Computed values

We ran RPBE//r2SCAN+rVV10 on the removal of one surface atom as ZrF4(g) on reconstructed, F-bearing fluorinated monoclinic ZrO2(-111) after substitution of F for O (1.5 O sites per nm², 2 F per site) (cell area 1.33 nm²) (remark: not checked against measurements; a rebuilt layer, which a real surface needn't reach; an upper bound) and found that its ΔE_removal at the most favorable site found, with any ligands drawn from the surface is 0.38 eV.

When the removal of one surface atom as AlF3(g) on RuAl(110) + 4.0 F/nm² (adsorbed on the bare surface) (cell area 1.00 nm²) is calculated with rev-vdW-DF2//r2SCAN+rVV10 (remark: not checked against measurements; a rebuilt layer, which a real surface needn't reach; an upper bound; r2SCAN+rVV10's magnetism here may be an artefact), the ΔE_removal at the most favorable site found, with any ligands drawn from the surface is 1.86 eV.